DFT results

Task: estimate the vdW-DF2 result for the (001) surface of Mg2PdSn2 (space group I41/amd) (19.6 Å film).
Answer: density of states within about 0.2 eV of the Fermi level 0.365 states/eV per atom